crystal, symmetry, case, theory, atomic volume [Å³ per atom]
HfZrNb3CN4, Imm2, -3% (001) biaxial strain, PET-OMAD-S (machine-learned potential), 10.7